Computed values

- ScNiGe3(1 3 1) slab in Cmmm, no. 65: RPBE H adsorption energy (RPBE) -0.09 eV
- MgB2O4 in P2_1, no. 4, point defect N_O: r2SCAN, against HSE06's band edges donor depth below E_c 7.19 eV, acceptor ionization energy 3.40 eV, depth of the deepest energy level introduced by nitrogen 3.40 eV
- TaVO5 in P4/n, no. 85: r2SCAN+U+rVV10 calculated E_g^dir 2.53 eV
- KCa2Mo2O8(OH)·H2O in Cm, no. 8: r2SCAN incompressibility 43 GPa